Compound, Case, Functional, Remark, Result
amorphous InGaZnO4 (cooled at 270 K/ps), "Ga atom (bonded to 4 O at 1.82 to 1.91 Å), defect-free, quenched sample 6", LAK on r²SCAN geometries, such values missed their lab check; a learned potential made the glass, C_Q(⁷¹Ga) -24.5 MHz
amorphous SiO₂ with 4.1 OH/nm², "inhibitor layer of (dimethylamino)dimethyl(3,3,3-trifluoropropyl)silane (bound by SiMe2(C2H4CF3)(NMe2) + H* → SiC5H10F3* + C2H7N), 1.45 nm² cell", optB88-vdW//r²SCAN+rVV10, r2SCAN+rVV10 missed its lab check on layers' densities and losses; one patch of a glass that a learned potential made; the slab has a lower form, "saturated surface coverage, with filling stopped when sites run out or the energy gain per further molecule is more than 0.5 eV below that of the first 2.1 molecules per nm²"